Formula & System & Method & Hirshfeld charge of the silicon atom [e] & Lowest net atomic charge on H from Hirshfeld population analysis [e] & Maximum H partial atomic charge (Hirshfeld) [e] & Hirshfeld charge on the isocyanato ligand [e] & Hirshfeld ρ$_{s}$(Si) & Least positive Hirshfeld spin population of any hydrogen atom \\
\hline
gaseous SiH3(NCO)⁺ & doublet, cation of: (isocyanato)silane & ωB97X-D3(BJ) & 0.57 & 0.00 & 0.02 & 0.41 & 0.06 & 0.01 \\